Crystal  Symmetry  System  Method  Remark  Result
Zn2In3  P-3m1  -  DFT-PBEsol  -  DOS near E_F (about ±0.2 eV) 0.393 states/eV per atom; direction-averaged Drude plasma frequency 8.427 eV; in-plane Drude plasma frequency 7.956 eV; bare c-axis plasma frequency ω_p,c 9.297 eV; ρ_0λ averaged over transport directions 9.244 10⁻¹⁶ Ω m²; in-plane ρλ product 10.04 10⁻¹⁶ Ω m²
In3SbSe2  Immm  at 0.5 GPa  DFT-PBEsol  -  lowest zone-centre optic mode frequency (negative when imaginary) 42.47 cm⁻¹
PdZn2  Fm-3m  -  DFT-PBEsol  -  volume per atom 16.7 Å3/atom
Ca5Sb2OTe  P4/mmm  -  SevenNet-0 (machine-learned potential)  -  lowest zone-centre optic mode frequency (negative when imaginary) 43.65 cm⁻¹
MgZrIrGa  F-43m  -  DFT-PBEsol  -  elastic modulus C44 99.69 GPa; ν (Hill average) 0.344
La3Se2SF3  R32  -  DFT-r2SCAN  without LO-TO splitting  top zone-centre optical mode 337 cm⁻¹
Sc2GaAlN4  P3m1  -  SevenNet-l3i5 (machine-learned potential)  -  volume per atom 12.9 Å3/atom
Cd2Hg3Te5  R3m  -2% biaxial strain in the (0001) plane  DFT-r2SCAN  -  cell length a 4.554 angstrom; unit-cell parameter c 57.72 angstrom; density 7.037 g/cm³; average nearest-neighbor distance 2.819 angstrom; shortest center-to-vertex distance in the Te coordination polyhedron 2.814 angstrom; distance from tellurium to the furthest atom in its first coordination sphere 2.837 angstrom
MnFe2Pt  I4/mmm  -  DFT-HSE06  not the ground state  formation energy per atom -0.27 eV per atom
AgIn2NiBiSb  C2  -  DFT-PBEsol  -  formation energy per atom 0.04 eV per atom
Pt2Mo-type VNi2  Immm  -1.6% biaxial strain in the (001) plane  DFT-PBEsol  without LO-TO splitting  top zone-centre optical mode 293 cm⁻¹
Zr2TiAg  P42/mmc  -  DFT-PBEsol  -  lowest zone-centre optic mode frequency (negative when imaginary) 92.51 cm⁻¹; phonon contribution to the basal-plane electrical resistivity at 300 K 66.85 μΩ-cm; c-axis electron-phonon resistivity at 300 K 60.00 μΩ-cm; electron-phonon interaction constant lambda 0.843; electron MFP at 300 K 1.990 nm